Calculated properties

| Formula | System | Functional | Remark | Result |
|---|---|---|---|---|
| a-HfO2 slab with 6.7 surface OH per nm² | reaction Ru(dmbd)(CO)3 → Ru(dmbd)(CO)2* + CO (Ru(dmbd)(CO)3 = tricarbonyl(2,3-dimethylbutadiene)ruthenium), in-plane cell area 1.19 nm², pressure of the gas 10 Pa | transition-state theory on r2SCAN+rVV10 | this method missed its lab check on sticking probabilities; one patch of a glass that a learned potential made; other bonds change too; the saddle may be that of another motion | Arrhenius Ea of the reaction from the adsorbed state at 250 °C 1.78 eV; log10 of the prefactor of the reaction from the adsorbed state in s⁻¹ at 250 °C 13.2; log10[k(250 °C)/s⁻¹] for the adsorbed precursor state reacting -3.9; log10 of the reverse rate constant in s⁻¹ at 250 °C 8.6; log10 γ (γ = reaction probability per collision) at 250 °C -12.8 |
| a-SiO2 slab with 4.1 surface OH per nm² | reaction O-H* + HfCl4 → O-HfCl3* + HCl at a full inhibitor layer of acetic acid (bound by AcOH + OH* → C2H3O2* + H2O; 3.4 per nm²), in-plane cell area 1.45 nm², pressure of the gas 10 Pa | transition-state theory on r2SCAN+rVV10 | not checked against measurements; one patch of a glass that a learned potential made; the slab has a lower form; with estimated vibrations | Arrhenius Ea of the reaction from the adsorbed state at 250 °C 1.18 eV; log10 of the prefactor of the reaction from the adsorbed state in s⁻¹ at 250 °C 13.1; log10[k(250 °C)/s⁻¹] for the adsorbed precursor state reacting 1.8; log10 γ (γ = reaction probability per collision) at 250 °C -2.9 |
| amorphous Si3N4 with 4.3 NH2 and 4.3 NH per nm² | reaction [C6H4N3]* + MoCl5 → Cl* + [C6H4N3]MoCl4 at a full inhibitor layer of benzotriazole (bound by benzotriazole + NH2* → C6H4N3* + NH3; 3.4 per nm²), 1.16 nm² cell, gas at 10 Pa | transition-state theory on optB88-vdW//r2SCAN+rVV10 | not checked against measurements; from a constrained structure, not a true saddle; its edge-sharing tetrahedra may be unusually reactive; one patch of a glass that a learned potential made; the slab has a lower form; with estimated vibrations | Arrhenius Ea of the reaction from the adsorbed state at 400 °C 1.19 eV; log10[k(400 °C)/s⁻¹] for the adsorbed precursor state reacting 1.8; log10 of the reverse rate constant in s⁻¹ at 400 °C 7.4; log10 γ (γ = reaction probability per collision) at 400 °C -8.9 |
| clean molybdenum (110) surface | reaction [O]* + Mo(CO)6 → [O]Mo(CO)5* + CO at a full inhibitor layer of butanoic acid (bound by nPrCOOH → C4H7O* + O* + ½ H2; 3.9 per nm²), in-plane cell area 1.54 nm², pressure of the gas 10 Pa | transition-state theory on r2SCAN+rVV10 | not checked against measurements; an unconfirmed saddle; with estimated vibrations | Arrhenius Ea of the reaction from the adsorbed state at 250 °C 1.49 eV; log10 of the prefactor of the reaction from the adsorbed state in s⁻¹ at 250 °C 9.0; log10[k(250 °C)/s⁻¹] for the adsorbed precursor state reacting -5.4; log10 of the reverse rate constant in s⁻¹ at 250 °C 7.3; log10 γ (γ = reaction probability per collision) at 250 °C -18.1 |
| clean tungsten (110) surface | reaction Hf(NEtMe)4 → C12H31HfN4* + H* (by C-H scission; Hf(NEtMe)4 = tetrakis(ethylmethylamido)hafnium) at a full inhibitor layer of pyridine (bound by pyridine → C5H4N* + ½ H2; 4.7 per nm²), in-plane cell area 1.48 nm², pressure of the gas 10 Pa | transition-state theory on rev-vdW-DF2//r2SCAN+rVV10 | not checked against measurements; an unconfirmed saddle; the inhibitors move aside, over an unknown barrier; with estimated vibrations | Arrhenius Ea of the reaction from the adsorbed state at 250 °C 1.99 eV; log10[k(250 °C)/s⁻¹] for the adsorbed precursor state reacting -9.7; log10 of the reverse rate constant in s⁻¹ at 250 °C 4.9; log10 γ (γ = reaction probability per collision) at 250 °C -25.3 |
| clean ruthenium (0001) surface | reaction Ta(NMe2)5 → C10H29N5Ta* + H* (by C-H scission; Ta(NMe2)5 = pentakis(dimethylamido)tantalum) at a full inhibitor layer of bis(dimethylamino)dimethylsilane (bound by SiMe2(NMe2)2 → SiC6H17N2* + ½ H2; 1.9 per nm²), less one molecule per cell,, in-plane cell area 1.57 nm², pressure of the gas 10 Pa | transition-state theory on rev-vdW-DF2//r2SCAN+rVV10 | not checked against measurements; with estimated vibrations | Arrhenius Ea of the reaction from the adsorbed state at 250 °C 0.29 eV; log10[k(250 °C)/s⁻¹] for the adsorbed precursor state reacting 6.8; log10 of the reverse rate constant in s⁻¹ at 250 °C 7.9; log10 γ (γ = reaction probability per collision) at 250 °C -4.0 |
| bare TiN(100) slab | reaction MoF6 → MoF6* (between the inhibitors) at a full inhibitor layer of butanethiol (bound by BuSH → C4H9S* + ½ H2; 5.6 per nm²), less one molecule per cell,, in-plane cell area 1.78 nm², pressure of the gas 10 Pa | transition-state theory on rev-vdW-DF2//r2SCAN+rVV10 | not checked against measurements; from a constrained structure, not a true saddle; the adsorbed precursor is ionized, so this holds only at about one per cell; the inhibitors move aside, over an unknown barrier; the reference layer relaxed to a lower form; the top may be a constrained point on the way into the layer; with estimated vibrations | Arrhenius Ea of the reaction from the adsorbed state at 400 °C 0.24 eV; log10[k(400 °C)/s⁻¹] for the adsorbed precursor state reacting 10.4 |
| a-Al2O3 slab with 7.2 surface OH per nm² | reaction [C2H3O2]* + Mo(CO)6 → [C2H3O2]Mo(CO)5* + CO at a full inhibitor layer of acetic acid (bound by AcOH + OH* → C2H3O2* + H2O; 5.4 per nm²), less one molecule per cell,, in-plane cell area 1.11 nm², pressure of the gas 10 Pa | transition-state theory on optB88-vdW//r2SCAN+rVV10 | not checked against measurements; one patch of a glass that a learned potential made; the reference layer relaxed to a lower form; the slab has a lower form; with estimated vibrations | Arrhenius Ea of the reaction from the adsorbed state at 250 °C 1.19 eV; log10[k(250 °C)/s⁻¹] for the adsorbed precursor state reacting 0.7; log10 of the reverse rate constant in s⁻¹ at 250 °C 8.8; log10 γ (γ = reaction probability per collision) at 250 °C -8.3 |
| clean copper (111) surface | reaction [C4H9S]* + HfCpCl3 → Cl* + [C4H9S]Hf(C5H5)Cl2 (HfCpCl3 = trichloro(cyclopentadienyl)hafnium) at a full inhibitor layer of butanethiol (bound by BuSH → C4H9S* + ½ H2; 6.1 per nm²), less one molecule per cell,, in-plane cell area 1.48 nm², pressure of the gas 10 Pa | transition-state theory on r2SCAN+rVV10 | not checked against measurements; from a constrained structure, not a true saddle; the top may be a constrained point on the way into the layer; with estimated vibrations | Arrhenius Ea of the reaction from the adsorbed state at 250 °C 1.79 eV; log10 of the prefactor of the reaction from the adsorbed state in s⁻¹ at 250 °C 12.7; log10[k(250 °C)/s⁻¹] for the adsorbed precursor state reacting -4.5; log10 γ (γ = reaction probability per collision) at 250 °C -17.8 |